{"compound": "substrate-free ZrO2 film 6 cation layers thick, cut parallel to the (-111) plane of the monoclinic P21/c crystal", "system": "bare, doped with 1 Sn for Zr per 44 Å² cell, dopants in the outermost cation layer", "method": "one-shot HSE06 on r²SCAN+rVV10 orbitals and geometries", "remark": "not checked against measurements", "solution energy (taking up rutile SnO2 and giving off monoclinic ZrO2) [eV per Sn]": 0.300}